[rev-vdW-DF2] reaction Ir(EtCp)(cod)* → Ir(cyclo[C(CHCH3)CHCHCHCH])(cod)* + H* on Ir(211) precovered with 7.7 CO per nm², 1.82 nm² cell, cod: 1,5-cyclooctadiene (remark: this method missed its lab check on clean surfaces' barriers): transition-state energy relative to the adsorbed reactant = 0.61 eV
[RPBE on rescaled r2SCAN geometries] cobalt (space group #225), Cu_Co-C_i pair, 108-site supercell, 3.04 Å apart, sharing 3 host neighbours, C beside 6 Co (remark: not checked against measurements): binding energy (positive for attraction) = 0.048 eV
[HISS] an O vacancy near the interface of GeO2 on Ge(111), 1.4 Å into the amorphous GeO2 from interface 1, at a site bonded to 2 Ge (remark: one site in one model; shallow levels aren't counted): stable charge q for E_V ≤ E_F ≤ E_C of Ge = 0.00 e
[HSE06-D3(BJ)//r2SCAN+rVV10 with a ωB97M-V cluster correction] β-Si3N4(0001) with F and NH coverages of 6.0 and 6.0 nm⁻², etch step (*N)SiF3 + HF(g) + HF(g) → *NH + HF(g) + SiF4(g) (HF breaking the last Si-N back bond, with a second HF as the proton's relay; once the site has reacted with 2 HF), 1.50 nm² cell (remark: r2SCAN+rVV10 missed its lab check on barriers): intrinsic activation barrier (referenced to the adsorbed reactants) = 1.41 eV, ΔE‡ measured from the separated reactants = 0.64 eV, energy barrier for the back reaction from the adsorbed product complex = 2.00 eV